Simulation summary

Ti$_3$NbFe$_2$ (space group P4/mmm, No. 123) by r²SCAN => electronic DOS in a window of about ±0.2 eV centered on the Fermi energy 0.536 states/eV per atom